PBEsol on HSE06 geometries run on monoclinic HfO₂, substitutional nitrogen on the oxygen site (N_O), charge +2, spin 1/2, on the O site with 3 Hf at a mean 2.08 Å, about C1 symmetry, nucleus: Hf with 6 O at 2.05 to 2.23 Å and 1 N at 2.24 Å, 2.24 Å from the atom with the most spin finished: net spin within the atom's Voronoi cell = -0.003 electrons